First-principles data

| Formula | Symmetry | System | Functional | Vacuum work function [eV] | experimental value |
|---|---|---|---|---|---|
| RuO2 | No. 141 | (102) face | r2SCAN | 5.29 | RuO2 (P42/mnm): work function 4.9 eV |
| Sc4GeN3 | P63/mmc | (10-12) surface | r2SCAN | 3.08 | - |
| W2Si | No. 70 | (010) face | r²SCAN+rVV10 | 4.33 | - |
| K3In4Bi4 | No. 71 | (110) face | r²SCAN+rVV10 | 3.04 | - |
| TbAl2Ge2 | P-3m1 | (0001) surface | r²SCAN+rVV10 | 4.17 | - |
| Zr3In | No. 221 | (111) face | r2SCAN | 4.11 | - |
| TiW7 | No. 123 | (111) face | r2SCAN | 4.15 | - |
| V2CAs MAX phase | - | (10-10) face | r2SCAN | 4.67 | - |
| CaCu5 | No. 191 | (11-20) face | r2SCAN | 3.88 | - |
| MnNiAs | No. 62 | (210) face | r2SCAN | 4.44 | - |
| TiVW2 | No. 71 | (103) face | r2SCAN | 3.84 | - |
| Nb4CoSi | No. 124 | (211) face, NSP calculation | r2SCAN | 4.27 | - |